{"formula": "O5 V2", "sg": "I4/mmm, tetragonal", "case": "pressurized to 12 GPa", "experiment": "O5 V2 (rhombic, Pmmn) at ambient pressure: density = 3.357 g/cm³ (291 K)", "xc": "PBEsol", "lattice constant a [Å]": 4.896, "lattice constant c [Å]": 8.191, "crystal density [g/cc]": 3.076, "average nearest-neighbor distance [Å]": 1.736, "shortest V–neighbor distance in the first coordination shell [Å]": 1.694, "maximum first-shell V–neighbour separation r_max [Å]": 1.767}
{"formula": "Ni4 Pt3", "sg": "C2/m, monoclinic", "case": "without spin polarization", "xc": "PBEsol", "computed bandgap energy [eV]": 0.00}
{"formula": "Zn4SSeTe2", "sg": "Cm", "xc": "HSE06@PBE", "computed bandgap energy [eV]": 1.28}
{"formula": "Ga2 S1 Se2", "sg": "P3m1, trigonal", "case": "pressurized to 3 GPa", "xc": "HSE06", "computed bandgap energy [eV]": 0.00}